DFT results

r2SCAN+rVV10 gives the band of the O-H stretch of hydrogen-bonded OH bonded to Si (the lower in wavenumber of 2 such; one mode per cell) at the reacting site after the step Ge-O-H* + Hf(NMe2)4 → Ge-O-Hf(NMe2)3* + HNMe2 (earlier: GeCl4 binds at O-H and loses Cl as HCl, then H2O replaces the grafted group's Cl with OH, releasing HCl (three times)) on α-cristobalite SiO2(101) with 4.9 single silanols per nm² (1.6 nm² cell) (remark: not checked against measurements; the product may have lower forms) an infrared intensity (per cell, field normal to the surface) of 160 km/mol.